Calculated properties

- Sb(BF₄)F₄ (Cmcm): diffusion Monte Carlo on cohesion (with LDA's fixed nodes, against r2SCAN+rVV10) ΔE_coh (DMC − DFT) -0.07 eV atom⁻¹
- CsSb (cesium antimonide) (P2₁2₁2₁): diffusion Monte Carlo on cohesion (with LDA's fixed nodes, against r2SCAN+rVV10) ΔE_coh (DMC − DFT) -0.14 eV atom⁻¹
- Na₂O (sodium oxide) (Fm3̄m): diffusion Monte Carlo on cohesion (with LDA's fixed nodes, against r2SCAN) ΔE_coh (DMC − DFT) 0.02 eV atom⁻¹
- MgBe₈C₃N₂ (P3̄m1): diffusion Monte Carlo on cohesion (with LDA's fixed nodes, against r2SCAN+rVV10) ΔE_coh (DMC − DFT) -0.34 eV atom⁻¹
- Mg3SbN (P63/mmc): diffusion Monte Carlo on cohesion (with LDA's fixed nodes, against r2SCAN) ΔE_coh (DMC − DFT) -0.09 eV atom⁻¹
- Cs₇(CN)Br₆ (R3): diffusion Monte Carlo on cohesion (with LDA's fixed nodes, against r2SCAN) ΔE_coh (DMC − DFT) 0.15 eV atom⁻¹
- oldhamite (CaS): diffusion Monte Carlo on cohesion (with LDA's fixed nodes, against r2SCAN) ΔE_coh (DMC − DFT) -0.14 eV atom⁻¹
- C₃HBN (P3̄m1): diffusion Monte Carlo on cohesion (with LDA's fixed nodes, against r2SCAN+rVV10) ΔE_coh (DMC − DFT) -0.01 eV atom⁻¹
- β-Li₃AsO₄: diffusion Monte Carlo on cohesion (with LDA's fixed nodes, against r2SCAN) ΔE_coh (DMC − DFT) 0.07 eV atom⁻¹
- As₂Te₂Se (R3̄m): diffusion Monte Carlo on cohesion (with LDA's fixed nodes, against r2SCAN+rVV10) ΔE_coh (DMC − DFT) -0.20 eV atom⁻¹
- ScBeCF (P6₃mc): diffusion Monte Carlo on cohesion (with LDA's fixed nodes, against r2SCAN) ΔE_coh (DMC − DFT) -0.23 eV atom⁻¹
- B8 MgTe: diffusion Monte Carlo on cohesion (with LDA's fixed nodes, against r2SCAN) ΔE_coh (DMC − DFT) 0.02 eV atom⁻¹
- Ca₂SbN₃ (C2/m): diffusion Monte Carlo on cohesion (with LDA's fixed nodes, against r2SCAN) ΔE_coh (DMC − DFT) -0.02 eV atom⁻¹
- Ca₂BN₂H (Pnma): diffusion Monte Carlo on cohesion (with LDA's fixed nodes, against r2SCAN) ΔE_coh (DMC − DFT) -0.11 eV atom⁻¹
- CsK2Sb (Fm-3m): diffusion Monte Carlo on cohesion (with LDA's fixed nodes, against r2SCAN) ΔE_coh (DMC − DFT) 0.07 eV atom⁻¹
- α-P₄S₅: diffusion Monte Carlo on cohesion (with LDA's fixed nodes, against r2SCAN+rVV10) ΔE_coh (DMC − DFT) -0.21 eV atom⁻¹
- Ba₂Mg(NH₂)₆ (R3̄): diffusion Monte Carlo on cohesion (with LDA's fixed nodes, against r2SCAN) ΔE_coh (DMC − DFT) -0.01 eV atom⁻¹
- B₂₄As₃P (R3m): diffusion Monte Carlo on cohesion (with LDA's fixed nodes, against r2SCAN+rVV10) ΔE_coh (DMC − DFT) -0.28 eV atom⁻¹
- SbSeI (Pnma): diffusion Monte Carlo on cohesion (with LDA's fixed nodes, against r2SCAN+rVV10) ΔE_coh (DMC − DFT) -0.16 eV atom⁻¹